cubic Al2Pt (Fm-3m, cubic), cubic fluorite phase, isotropic in-plane tensile strain in (111), stress-free along the normal by RPBE (remark: not checked against measurements; in r2SCAN an instability sets in before the peak) => ideal biaxial strength (first peak of the true stress) 20.1 GPa, engineering biaxial strain at the peak stress 18 %
InAs (F-43m), in biaxial tension in (110), equal strains in the plane, free along its normal by HSE06 on r2SCAN geometries (remark: not checked against measurements) => ideal biaxial strength (estimated at r2SCAN's peak strain) 10.1 GPa